{"compound": "SnZnSe2", "space_group": "P3m1", "method": "mBEEF", "theoretical direct gap E_g,dir [eV]": 0.883}